{"formula": "Ba₂MgB₂N₄", "sg": "I4̄2d, No. 122", "xc": "PBEsol", "net spin moment [μB/atom]": 0.0}
{"formula": "InOBr", "sg": "Pmmn, No. 59", "xc": "HSE06+D3", "net spin moment [μB/atom]": 0.0}
{"formula": "GeSiTe2", "sg": "R3m", "xc": "r2SCAN+rVV10", "net spin moment [μB/atom]": 0.0}
{"formula": "GeSe", "sg": "R3̄m, No. 166", "xc": "r2SCAN+rVV10", "net spin moment [μB/atom]": 0.0}
{"formula": "1T-TaSe₂", "xc": "rev-vdW-DF2", "net spin moment [μB/atom]": 0.0}
{"formula": "Sc₄Ir₈Al₃Si", "sg": "Pm3̄m, No. 221", "xc": "r2SCAN", "net spin moment [μB/atom]": 0.0}
{"formula": "HfTa₂Nb₅", "sg": "R3m, No. 160", "xc": "r2SCAN", "net spin moment [μB/atom]": 0.0}
{"formula": "CuAl₂AsSe₂", "sg": "I4̄m2, No. 119", "xc": "HSE06", "net spin moment [μB/atom]": 0.0}
{"formula": "CdZnAs₄", "sg": "Cc, No. 9", "xc": "r2SCAN", "net spin moment [μB/atom]": 0.0}
{"formula": "K₂Na₂LiIn₅O₁₀", "sg": "R3̄m, No. 166", "xc": "r2SCAN", "net spin moment [μB/atom]": 0.0}
{"formula": "Zr₂NbB₆", "sg": "P6/mmm, No. 191", "xc": "r2SCAN", "net spin moment [μB/atom]": 0.0}
{"formula": "NaCaTiTaO6", "sg": "P21", "xc": "r2SCAN", "net spin moment [μB/atom]": 0.0}
{"formula": "TlSbS₄", "sg": "Pcca, No. 54", "xc": "r2SCAN+rVV10", "net spin moment [μB/atom]": 0.0}
{"formula": "Y₃Se₄", "sg": "Cmmm, No. 65", "xc": "r2SCAN+rVV10", "net spin moment [μB/atom]": 0.0}
{"formula": "Y₄O₄S₃", "sg": "Amm2, No. 38", "xc": "r2SCAN", "net spin moment [μB/atom]": 0.0}
{"formula": "CoMn5S4", "sg": "Pmm2", "xc": "r2SCAN", "remark": "the magnetic order is undecided", "net spin moment [μB/atom]": 0.8}
{"formula": "RhGa₅", "sg": "I4/mcm, No. 140", "xc": "r2SCAN", "net spin moment [μB/atom]": 0.0}
{"formula": "CaPr2YZn2", "sg": "P4mm", "xc": "r2SCAN", "remark": "4f moments left out", "net spin moment [μB/atom]": 0.0}
{"formula": "LiMg4Cu4Ge4", "sg": "P-43m", "xc": "r2SCAN+rVV10", "net spin moment [μB/atom]": 0.0}
{"formula": "RbCdAsTe3", "sg": "Pmn21", "xc": "r2SCAN", "net spin moment [μB/atom]": 0.0}
{"formula": "LaCoTeO6", "sg": "P6322", "xc": "r2SCAN", "net spin moment [μB/atom]": 0.0}
{"formula": "layered LiNbO₂", "xc": "HSE06", "net spin moment [μB/atom]": 0.0}
{"formula": "Cu₂Pa₄O₁₁", "sg": "C222₁, No. 20", "xc": "r2SCAN+U", "net spin moment [μB/atom]": 0.0}
{"formula": "Sr₂AgInP₂H₂", "sg": "Pmna, No. 53", "xc": "r2SCAN", "net spin moment [μB/atom]": 0.0}